fluorinated β-Ga2O3(010) after reconstruction, featuring terminal and bridging F, where each of 2.2 O per nm² is replaced by 2 F, surface area of 1.37 nm² per cell | r²SCAN+rVV10 (remark: a rebuilt layer, which a real surface needn't reach) | mean Bader charge before the modification (lifted surface Ga bonded to 1 F of the added atoms) 2.13 e | mean Bader charge after the modification (lifted surface Ga bonded to 1 F of the added atoms) 2.10 e | mean length of the intact back bonds to F, O before the modification (lifted surface Ga bonded to 1 F of the added atoms) 1.949 Å | mean length of the intact back bonds to F, O after the modification (lifted surface Ga bonded to 1 F of the added atoms) 1.835 Å
4H-SiC(11-20) with 3.7 HBr nm⁻² adsorbed on the initially clean surface, surface area of 1.07 nm² per cell | r²SCAN+rVV10 | mean Bader charge before the modification (surface C bonded to 1 H of the added atoms) -2.78 e | mean Bader charge after the modification (surface C bonded to 1 H of the added atoms) -2.24 e | mean length of the intact back bonds to Si before the modification (surface C bonded to 1 H of the added atoms) 1.799 Å | mean length of the intact back bonds to Si after the modification (surface C bonded to 1 H of the added atoms) 1.858 Å
SrO-terminated, hydroxylated and reconstructed tetragonal SrTiO3(001) surface with two-Sr-bridging OH and lattice OH, after exchanging 1.7 OH per nm² for Br, surface area of 1.21 nm² per cell | r²SCAN+rVV10 | mean Bader charge before the modification (surface Sr bonded to 1 Br of the added atoms) 1.63 e | mean Bader charge after the modification (surface Sr bonded to 1 Br of the added atoms) 1.62 e | mean length of the intact back bonds to O before the modification (surface Sr bonded to 1 Br of the added atoms) 2.613 Å | mean length of the intact back bonds to O after the modification (surface Sr bonded to 1 Br of the added atoms) 2.598 Å
fluorinated monoclinic HfO2(-111) (restructured, F-bearing) after a surface uptake of 6.1 HF nm⁻², surface area of 1.31 nm² per cell | r²SCAN+rVV10 (remark: a rebuilt layer, which a real surface needn't reach) | mean Bader charge before the modification (surface Hf bonded to 2 F of the added atoms) 2.78 e | mean Bader charge after the modification (surface Hf bonded to 2 F of the added atoms) 2.83 e | mean length of the intact back bonds to F, O before the modification (surface Hf bonded to 2 F of the added atoms) 2.177 Å | mean length of the intact back bonds to F, O after the modification (surface Hf bonded to 2 F of the added atoms) 2.186 Å
AlN(0001) with 75% of the surface Al atoms terminated by NH2 and 25% by NH3, after adsorption of 2.0 HCl/nm², surface area of 1.00 nm² per cell | r²SCAN+rVV10 (remark: a rebuilt layer, which a real surface needn't reach; the polar slab has an unscreened field) | mean Bader charge before the modification (surface N bonded to 1 H of the added atoms) -2.49 e | mean Bader charge after the modification (surface N bonded to 1 H of the added atoms) -2.08 e | mean length of the intact back bonds to Al before the modification (surface N bonded to 1 H of the added atoms) 1.887 Å | mean length of the intact back bonds to Al after the modification (surface N bonded to 1 H of the added atoms) 1.892 Å
initially unpassivated silver (111) surface with sulfur adsorbed to an areal density of 6.9 atoms/nm², surface area of 0.86 nm² per cell | r²SCAN+rVV10 (remark: a rebuilt layer, which a real surface needn't reach) | mean Bader charge before the modification (surface Ag bonded to 1 S of the added atoms) 0.01 e | mean Bader charge after the modification (surface Ag bonded to 1 S of the added atoms) 0.13 e | mean length of the intact back bonds to Ag before the modification (surface Ag bonded to 1 S of the added atoms) 2.880 Å | mean length of the intact back bonds to Ag after the modification (surface Ag bonded to 1 S of the added atoms) 2.897 Å
initially clean ZrN(100) after adsorption of 4.8 H atoms per nm², surface area of 0.84 nm² per cell | r²SCAN+rVV10 (remark: a rebuilt layer, which a real surface needn't reach) | mean Bader charge before the modification (surface Zr bonded to 1 H of the added atoms) 1.99 e | mean Bader charge after the modification (surface Zr bonded to 1 H of the added atoms) 2.15 e | mean length of the intact back bonds to N before the modification (surface Zr bonded to 1 H of the added atoms) 2.268 Å | mean length of the intact back bonds to N after the modification (surface Zr bonded to 1 H of the added atoms) 2.280 Å
restructured C54 TiSi2(001) with 11.5 F nm⁻² adsorbed on the initially bare surface, surface area of 1.57 nm² per cell | r²SCAN+rVV10 (remark: a rebuilt layer, which a real surface needn't reach) | mean Bader charge before the modification (lifted surface Si bonded to 5 F of the added atoms) -0.68 e | mean Bader charge after the modification (lifted surface Si bonded to 5 F of the added atoms) 3.41 e
diamond(100)-(2×1), with one H on each dimer atom, after adsorbing 2.0 O per nm², surface area of 1.01 nm² per cell | r²SCAN+rVV10 (remark: a rebuilt layer, which a real surface needn't reach) | mean Bader charge before the modification (surface C bonded to 1 O of the added atoms) 0.01 e | mean Bader charge after the modification (surface C bonded to 1 O of the added atoms) 0.51 e | mean length of the intact back bonds to C before the modification (surface C bonded to 1 O of the added atoms) 1.550 Å | mean length of the intact back bonds to C after the modification (surface C bonded to 1 O of the added atoms) 1.550 Å
HCl-dosed β-Si3N4(0001) with 6.0 nm⁻² OH and 6.0 nm⁻² NH, at HCl coverage 5.3 nm⁻², surface area of 1.50 nm² per cell | r²SCAN+rVV10 (remark: a rebuilt layer, which a real surface needn't reach; the starting surface has a lower form) | mean Bader charge before the modification (lifted surface N bonded to 3 H of the added atoms) -2.01 e | mean Bader charge after the modification (lifted surface N bonded to 3 H of the added atoms) -1.13 e
initially bare (110)-oriented rutile SnO2 after a surface uptake of 2.3 × 10¹⁴ HF/cm², surface area of 1.29 nm² per cell | r²SCAN+rVV10 (remark: sensitive to the slab's thickness) | mean Bader charge before the modification (surface Sn bonded to 1 F of the added atoms) 2.53 e | mean Bader charge after the modification (surface Sn bonded to 1 F of the added atoms) 2.63 e | mean length of the intact back bonds to O before the modification (surface Sn bonded to 1 F of the added atoms) 2.035 Å | mean length of the intact back bonds to O after the modification (surface Sn bonded to 1 F of the added atoms) 2.089 Å
initially clean GaAs(110) after adsorption of 26.6 O atoms per nm², surface area of 1.35 nm² per cell | r²SCAN+rVV10 (remark: a rebuilt layer, which a real surface needn't reach) | mean Bader charge before the modification (lifted surface As bonded to 3 O of the added atoms) -0.63 e | mean Bader charge after the modification (lifted surface As bonded to 3 O of the added atoms) 1.82 e
O/Cl-Ge(111) (one Cl atop every surface Ge, 2.4 O per nm²), surface area of 1.25 nm² per cell | r²SCAN+rVV10 (remark: a rebuilt layer, which a real surface needn't reach) | mean Bader charge before the modification (surface Ge bonded to 1 O of the added atoms) 0.26 e | mean Bader charge after the modification (surface Ge bonded to 1 O of the added atoms) 0.88 e | mean length of the intact back bonds to Ge before the modification (surface Ge bonded to 1 O of the added atoms) 2.439 Å | mean length of the intact back bonds to Ge after the modification (surface Ge bonded to 1 O of the added atoms) 2.411 Å
clean (001) surface of anatase TiO2 with 7.0 O nm⁻² exchanged for Cl at a ratio of 2 Cl per O, surface area of 1.28 nm² per cell | r²SCAN+rVV10 (remark: a rebuilt layer, which a real surface needn't reach; the starting surface has a lower form) | mean Bader charge before the modification (surface Ti bonded to 1 Cl of the added atoms) 2.34 e | mean Bader charge after the modification (surface Ti bonded to 1 Cl of the added atoms) 2.32 e | mean length of the intact back bonds to O before the modification (surface Ti bonded to 1 Cl of the added atoms) 1.945 Å | mean length of the intact back bonds to O after the modification (surface Ti bonded to 1 Cl of the added atoms) 1.913 Å
initially clean α-Al2O3(1-102) surface after adsorption of 1.6 HBr molecules per nm², surface area of 1.22 nm² per cell | r²SCAN+rVV10 | mean Bader charge before the modification (surface O bonded to 1 H of the added atoms) -1.70 e | mean Bader charge after the modification (surface O bonded to 1 H of the added atoms) -1.55 e | mean length of the intact back bonds to Al before the modification (surface O bonded to 1 H of the added atoms) 1.845 Å | mean length of the intact back bonds to Al after the modification (surface O bonded to 1 H of the added atoms) 1.972 Å